DFT results

r²SCAN run on Sr2Cu4GeAs3 [No. 115], As(i)^0 center, 30-atom supercell, referenced to the pure elements finished: formation enthalpy = 2.9 eV
r²SCAN run on TaNb2W4Mo [No. 47], V(Mo)^0 center, 32-atom supercell, referenced to the pure elements finished: formation enthalpy = 3.8 eV
optB88-vdW run on La2PdCuGe2 [P-6m2], neutral Cu vacancy, 24-atom cell, from the pure elements (remark: doubtful: it includes the strain energy of another functional's geometry) finished: formation enthalpy = 1.1 eV
DFT-LDA run on Ga3AlP2Sb2 [No. 38], V(Ga)^0 center (site 1 of 2), 32-atom supercell, referenced to the pure elements (remark: doubtful: it includes the strain energy of another functional's geometry) finished: formation enthalpy = 2.4 eV
r²SCAN run on Ti3Pt2NiSi3 [No. 44], Ti(Pt)^0 center, 36-atom supercell, referenced to the pure elements finished: formation enthalpy = 4.9 eV
HSE run on GeSi2 [No. 38], V(Si)^0 center (site 4 of 4), Ge-rich case, periodic cell with 36 atoms (remark: doubtful: it includes the strain energy of another functional's geometry) finished: formation enthalpy = 3.6 eV
HSE run on Ba3NbFe2O9 [No. 164], V(Ba)^0 center (site 1 of 2), 30-atom supercell, referenced to the pure elements (remark: doubtful: it includes the strain energy of another functional's geometry) finished: formation enthalpy = 9.5 eV
HSE run on Cd2HgZn3S6 [No. 156], Li(i)^0 center, 36-atom supercell, referenced to the pure elements (remark: doubtful: it includes the strain energy of another functional's geometry) finished: formation enthalpy = 0.5 eV
mBEEF run on TiRu3O8 [P2/m], neutral Ti-on-Ru antisite (site 2 of 2), 48-atom cell, from the pure elements (remark: doubtful: it includes the strain energy of another functional's geometry) finished: formation enthalpy = -5.4 eV
MACE-MPA-0 (machine-learned potential) run on Hf3NbMn8 [No. 160], V(Mn)^0 center (site 1 of 4), 36-atom supercell, referenced to the pure elements finished: formation enthalpy = 2.7 eV
GGA-PBEsol run on Ba3Sc2ZrO9 [P-3m1], neutral O vacancy (next to 2 Sc), 30-atom cell, from the pure elements finished: formation enthalpy = -0.2 eV
PET-MAD-S 1.6 (machine-learned potential) run on MoNi9Ga2 [No. 123], Ga(Mo)^0 center, 48-atom supercell, referenced to the pure elements finished: formation enthalpy = -1.4 eV